amorphous InGaZnO4, Ga atom (bonded to 4 O; 3.65 Å from the defect) at interstitial H (charge -1; as H on metal; nearest metals Zn at 1.7 Å, Zn at 1.8 Å, Ga at 3.0 Å, Ga at 3.0 Å and Zn at 3.2 Å) / r2SCAN meta-GGA (remark: such values missed their lab check; a learned potential made the glass; usually not the lowest form at this charge) / quadrupole coupling C_Q of ⁷¹Ga: -21.3 MHz / field-gradient asymmetry η: 0.20